First-principles data

compound & symmetry & system & theory & remark & result \\
\hline
BaCa₄Te₅ & C2/m & neutral vacancy on the Te sublattice (V_Te) (next to 6 Ca), 30-atom supercell, elemental reference states & GGA-PBEsol & doubtful & defect formation enthalpy ΔHf 3.91 eV \\
L12 TaRh₃ & - & Al at the Rh position (Al_Rh), dopant: Al, 16.7% & GGA-PBEsol & - & average DOS within approximately ±0.4 eV of the Fermi level 0.527 states/eV per atom \\
CuAl₅ & P6̄m2 & - & LDA & - & average DOS within approximately ±0.4 eV of the Fermi level 0.406 states/eV per atom \\
Co₄Pt₃ & I4/mmm & (100) face, 5.3 Å thick & r²SCAN & - & ⟨dNN⟩ 2.452 Å; closest atom–atom distance 2.311 Å \\
Ti₄CSb₂ & - & (001)-oriented slab, ≈14-Å-thick layer with the outermost Ti substituted by V, indices in the ordered crystal's lattice basis & GGA-PBEsol & - & calculated energy band gap 0.00 eV \\
β′-MoO3 & P21/c & Lu substituting for Mo (site 1 of 2), 1 in 8 & HSE & - & calculated electronic gap between occupied and empty levels 1.925 eV; total spin moment ms of the cell 3 μ_B; maximum spin magnetic moment on a single atom 0.907 μ_B \\
delafossite copper aluminum dioxide & R3̄m & Sn at the Al position (Sn_Al), site fraction 1/13 & HSE & - & calculated widest DOS gap near the Fermi level EF 2.827 eV; calculated electronic gap between occupied and empty levels 0.000 eV \\
Hf₃V₂Se₉Te & P3m1 & neutral Hf antisite on the vanadium site (Hf_V) (next to 3 Se and 3 Te), 45-atom supercell & r2SCAN+D3(BJ) & - & average DOS within approximately ±0.4 eV of the Fermi level 0.310 states/eV per atom; electron spin polarization in an energy window around EF 66.99 %; total spin moment ms of the cell 6.144 μ_B; maximum spin magnetic moment on a single atom 1.721 μ_B \\
MgZnTe₂ & Pnma & neutral vacancy on the Te sublattice (V_Te) (next to 1 Mg and 3 Zn), 32-atom supercell & HSE & - & calculated widest DOS gap near the Fermi level EF 2.229 eV; calculated electronic gap between occupied and empty levels 2.229 eV \\
TiAl₈ & I4/mmm & (001) face, 5.8 Å thick & GAM & - & work function φ 4.15 eV \\
In₂Si₂O₇ (indium pyrosilicate) & Fd3̄m & Se at the In position (Se_In), site fraction 1/8 & HISS & - & calculated widest DOS gap near the Fermi level EF 2.885 eV; calculated electronic gap between occupied and empty levels 2.885 eV; total spin moment ms of the cell 1 μ_B; maximum spin magnetic moment on a single atom 0.300 μ_B \\
Hf₄NiGe & I422 & (100) face, 12.9 Å thick & r²SCAN & - & calculated energy band gap 0.00 eV \\